* TaSiC₂ [R3m]: PET-OMat-S (machine-learned potential) enthalpy of formation 0.06 eV per atom
* Pt4SiGe3 [Pm]: r2SCAN density of electronic states g(E) within roughly 0.2 eV on either side of the Fermi level 0.234 states/eV per atom